First-principles data

With r2SCAN on r2SCAN+rVV10 geometries, we obtain for one CO2 molecule in a-C:H (36 at.% H, C96H54) (at one cell's bottleneck, in a ring of 24 C atoms, centred 2.03 Å from the nearest atom of the undisturbed glass, closest contact O to H 1.91 Å) (remark: not checked against measurements; the glass is a bond-switching model; for the intact gas, which may also react with the glass) a barrier to permeation (highest point of the easiest path through the glass, relative to the free gas) of 1.21 eV and a barrier to diffusion (highest point of the easiest path through the glass, relative to the lowest site) of 1.34 eV. Calculations on one H2 molecule in InGaZnO4 (amorphous) (at one cell's bottleneck, in a ring of 3 Ga, 1 In and 4 O atoms, centred 1.88 Å from the nearest atom of the undisturbed glass, closest contact H to O 1.95 Å) with r2SCAN+rVV10 (remark: not checked against measurements; a learned potential made the glass; for the intact gas, which may also react with the glass) yield a barrier to permeation (highest point of the easiest path through the glass, relative to the free gas) of 1.65 eV, a barrier to diffusion (highest point of the easiest path through the glass, relative to the lowest site) of 1.76 eV and a zero-point correction to the barrier to permeation of 0.18 eV. With PBE0-D3(BJ) on r2SCAN+rVV10 geometries, we obtain for one HF molecule in SiO2 (amorphous) (at one cell's bottleneck, in a ring of 10 Si and 10 O atoms, centred 2.52 Å from the nearest atom of the undisturbed glass, closest contact H to O 2.42 Å) (remark: not checked against measurements; a learned potential made the glass; a lower path may be missing) a barrier to permeation (highest point of the easiest path through the glass, relative to the free gas) of -0.17 eV and a barrier to diffusion (highest point of the easiest path through the glass, relative to the lowest site) of 0.24 eV. With r2SCAN+rVV10, we obtain for one HF molecule in SiCO glass without hydrogen (carbon content 9 at.%, represented by Si42C10O64) (at one cell's bottleneck, in a ring of 8 Si, 2 C and 6 O atoms, centred 1.92 Å from the nearest atom of the undisturbed glass, closest contact H to O 1.54 Å) (remark: not checked against measurements; the glass is a bond-switching model; for the intact gas, which may also react with the glass) a barrier to permeation (highest point of the easiest path through the glass, relative to the free gas) of 1.30 eV, a barrier to diffusion (highest point of the easiest path through the glass, relative to the lowest site) of 1.85 eV and a zero-point correction to the barrier to permeation of 0.09 eV. Calculations on one H2 molecule in HfSiO4 (amorphous) (at one cell's bottleneck, in a ring of 2 Hf, 4 Si and 6 O atoms, centred 1.89 Å from the nearest atom of the undisturbed glass, closest contact H to O 2.26 Å) with PBE0-D3(BJ) on r2SCAN+rVV10 geometries (remark: not checked against measurements; a learned potential made the glass) yield a barrier to permeation (highest point of the easiest path through the glass, relative to the free gas) of 0.69 eV and a barrier to diffusion (highest point of the easiest path through the glass, relative to the lowest site) of 0.80 eV. Calculations on one CH4 molecule in SiOCN (amorphous, 11 at% H, model formula Si40O40N18C10H14) with r2SCAN on r2SCAN+rVV10 geometries (remark: not checked against measurements; the glass is a bond-switching model) yield a barrier to permeation (highest point of the easiest path through the glass, relative to the free gas, median over 5 cells) of 1.52 eV and a barrier to diffusion (highest point of the easiest path through the glass, relative to the lowest site, median over 5 cells) of 1.64 eV. Calculations on one Ne atom in Si2N2O (amorphous) (at one cell's bottleneck, in a ring of 5 Si, 4 N and 1 O atoms, centred 1.85 Å from the nearest atom of the undisturbed glass, closest contact Ne to O 2.19 Å) with PBE0-D3(BJ) on r2SCAN+rVV10 geometries (remark: not checked against measurements; a learned potential made the glass) yield a barrier to permeation (highest point of the easiest path through the glass, relative to the free gas) of 2.33 eV and a barrier to diffusion (highest point of the easiest path through the glass, relative to the lowest site) of 2.35 eV. Calculations on one Cl2 molecule in P-doped silica glass (PSG, atomic P/Si = 1/8, Si32P4O74 supercell) with PBE0-D3(BJ) on r2SCAN+rVV10 geometries (remark: not checked against measurements; the glass is a bond-switching model; in some cells what the saddle joins is unconfirmed, or the top is approximate, as no saddle converged, or the gas only turns or shifts at the saddle) yield a barrier to permeation (highest point of the easiest path through the glass, relative to the free gas, median over 5 cells) of 1.50 eV and a barrier to diffusion (highest point of the easiest path through the glass, relative to the lowest site, median over 5 cells) of 1.59 eV. Calculations on one He atom in hybrid organosilica glass (SiCOH) with CH2 substituted for one in four bridging oxygens (simulation cell Si32C16O48H32) (at one cell's bottleneck, in a ring of 8 Si, 2 C and 6 O atoms, centred 2.17 Å from the nearest atom of the undisturbed glass, closest contact He to H 2.20 Å) with rev-vdW-DF2 on r2SCAN+rVV10 geometries (remark: not checked against measurements; the glass is a bond-switching model) yield a barrier to permeation (highest point of the easiest path through the glass, relative to the free gas) of 0.24 eV and a barrier to diffusion (highest point of the easiest path through the glass, relative to the lowest site) of 0.28 eV. With PBE0-D3(BJ) on r2SCAN+rVV10 geometries, we obtain for one CH4 molecule in a-Si:H with 10 at.% H (H12Si108 model) (at one cell's bottleneck, in a ring of 9 Si atoms, centred 1.64 Å from the nearest atom of the undisturbed glass, closest contact H to H 1.96 Å) (remark: not checked against measurements; a learned potential made the glass; bonds of the glass change; a lower path may be missing) a barrier to permeation (highest point of the easiest path through the glass, relative to the free gas) of 5.72 eV and a barrier to diffusion (highest point of the easiest path through the glass, relative to the lowest site) of 5.78 eV. Calculations on one Cl2 molecule in methyl-terminated OSG (SiCOH) with Me/Si ≈ 0.67 (Si27C18O45H54 cell) (at one cell's bottleneck, centred 1.84 Å from the nearest atom of the undisturbed glass, closest contact Cl to H 2.53 Å) with r2SCAN on r2SCAN+rVV10 geometries (remark: not checked against measurements; the glass is a bond-switching model; for the intact gas, which may also react with the glass; a lower path may be missing) yield a barrier to permeation (highest point of the easiest path through the glass, relative to the free gas) of 0.72 eV and a barrier to diffusion (highest point of the easiest path through the glass, relative to the lowest site) of 0.89 eV. Calculations on one triplet O2 molecule in SiBCN (amorphous, 8 at% H, model formula Si28B24N54C8H10) (at one cell's bottleneck, centred 0.59 Å from the nearest atom of the undisturbed glass, closest contact O to Si 1.92 Å) with rev-vdW-DF2 on r2SCAN+rVV10 geometries (remark: not checked against measurements; the glass is a bond-switching model; bonds of the glass change; the search can miss sites where the gas takes an electron or reacts; for the intact gas, which may also react with the glass; the gas reacts beyond the saddle; counted from a lower form of the glass; the gas is partly an ion, which semilocal DFT favours; some of the gas's spin passes to the glass; another electronic state may be lower) yield a barrier to permeation (highest point of the easiest path through the glass, relative to the free gas) of 2.09 eV and a barrier to diffusion (highest point of the easiest path through the glass, relative to the lowest site) of 2.34 eV. Calculations on one Ar atom in GeS2 (amorphous) (at one cell's bottleneck, in a ring of 9 Ge and 9 S atoms, centred 2.43 Å from the nearest atom of the undisturbed glass, closest contact Ar to S 3.12 Å) with rev-vdW-DF2 on r2SCAN+rVV10 geometries (remark: not checked against measurements; a learned potential made the glass; the top is approximate, as no saddle converged) yield a barrier to permeation (highest point of the easiest path through the glass, relative to the free gas) of 0.32 eV and a barrier to diffusion (highest point of the easiest path through the glass, relative to the lowest site) of 0.57 eV. With r2SCAN on r2SCAN+rVV10 geometries, we obtain for one HF molecule in carbon-doped oxide (SiCOH) with one CH3 per Si (amorphous Si22C22O33H66 model) (at one cell's bottleneck, centred 1.59 Å from the nearest atom of the undisturbed glass, closest contact H to H 1.98 Å) (remark: not checked against measurements; the glass is a bond-switching model) a barrier to permeation (highest point of the easiest path through the glass, relative to the free gas) of 0.09 eV and a barrier to diffusion (highest point of the easiest path through the glass, relative to the lowest site) of 0.49 eV. With r2SCAN on r2SCAN+rVV10 geometries, we obtain for one NO molecule in 7 at.% F-doped silica glass (SiOF) modeled as Si36F8O68 (at one cell's bottleneck, in a ring of 7 Si and 7 O atoms, centred 2.09 Å from the nearest atom of the undisturbed glass, closest contact O to O 2.61 Å) (remark: not checked against measurements; the glass is a bond-switching model; the search can miss sites where the gas takes an electron or reacts) a barrier to permeation (highest point of the easiest path through the glass, relative to the free gas) of 0.64 eV and a barrier to diffusion (highest point of the easiest path through the glass, relative to the lowest site) of 0.69 eV. Calculations on one He atom in amorphous AlN (at one cell's bottleneck, in a ring of 4 Al and 4 N atoms, centred 1.26 Å from the nearest atom of the undisturbed glass, closest contact He to Al 2.00 Å) with PBE0-D3(BJ) on r2SCAN+rVV10 geometries (remark: not checked against measurements; a learned potential made the glass; bonds of the glass change) yield a barrier to permeation (highest point of the easiest path through the glass, relative to the free gas) of 2.52 eV and a barrier to diffusion (highest point of the easiest path through the glass, relative to the lowest site) of 2.30 eV.